Computed values

RPBE on r²SCAN geometries predicts that a W interstitial in molybdenum monophosphide (MoP) [P-6m2, No. 187] (remark: not checked against measurements; it pushes an atom of Mo off its site) has an E_sol(W) vs. bulk W of 7.66 eV.